First-principles data

Si on V's site in SrV2O6 (space group C2/m) was studied in r2SCAN with HSE06 band edges (remark: The perfect crystal gains by a distortion that a defect or a carrier set off in another calculation, so it is probably unstable at 0 K, and these numbers are for the undistorted form), where its transition level above valence band (+2/+1) equals 0.76 eV.
Within PBE0, N on O's site in rhombohedral LaAlO3 (space group R-3c) is found to have a transition level above valence band (+4/+3) of 0.88 eV, a transition level above valence band (+3/0) of 1.71 eV and a transition level above valence band (0/-1) of 2.34 eV.